First-principles data

According to PBEsol, HfNi2Si2 (I4/mmm) has a near-Fermi-level density of states (DOS, window half-width ≈ 0.2 eV) of 0.522 states/eV per atom.
At the r2SCAN level, PdCo6 (C2/m) shows a near-Fermi-level density of states (DOS, window half-width ≈ 0.2 eV) of 0.859 states/eV per atom, a spin polarisation near the Fermi level of -70.11 % and a maximum local spin moment of 1.988 μ_B.
At the r2SCAN+SOC level, Ti5Nb4Al (P4/mmm) shows a near-Fermi-level density of states (DOS, window half-width ≈ 0.2 eV) of 1.630 states/eV per atom.
According to r2SCAN+SOC, MoZrN2 (P-6m2) has a near-Fermi-level density of states (DOS, window half-width ≈ 0.2 eV) of 0.398 states/eV per atom.
At the PBEsol level, Hf3Zr3PtSb2 (P-62m) (biaxial ε_∥ = -1%, (0001) plane) shows a near-Fermi-level density of states (DOS, window half-width ≈ 0.2 eV) of 0.661 states/eV per atom, a ΔE vs. the undeformed cell of 3.398 meV/atom and a direction-averaged in-plane stress σ_ip (positive for tension) of -2.416 GPa.
At the v2-sregTM level, SrScSb (I4/mmm) shows a near-Fermi-level density of states (DOS, window half-width ≈ 0.2 eV) of 1.268 states/eV per atom.
At the WC level, Ba2Ag2Zn4GaPb (C2) (under uniaxial strain of -0.8% in the [010] direction) shows a near-Fermi-level density of states (DOS, window half-width ≈ 0.2 eV) of 0.459 states/eV per atom.
At the HSE12s level, TaW5 (C2/m) shows a near-Fermi-level density of states (DOS, window half-width ≈ 0.2 eV) of 0.268 states/eV per atom.
According to LDA, Ti3Mo5 (P4/mmm) (+2.4% equibiaxial strain in (110), other strain components zero) has a near-Fermi-level density of states (DOS, window half-width ≈ 0.2 eV) of 1.155 states/eV per atom.
According to r2SCAN, SnSi4C3Ge2 (Imm2) has a near-Fermi-level density of states (DOS, window half-width ≈ 0.2 eV) of 0.144 states/eV per atom.
According to AM05, MoRh8 (I4/mmm) has a near-Fermi-level density of states (DOS, window half-width ≈ 0.2 eV) of 1.015 states/eV per atom.
At the PBEsol level, NbMoCu3Al3 (Pmm2) (uniaxial strain ∥ [001]: +2.4%, transverse dimensions constant) shows a near-Fermi-level density of states (DOS, window half-width ≈ 0.2 eV) of 0.591 states/eV per atom.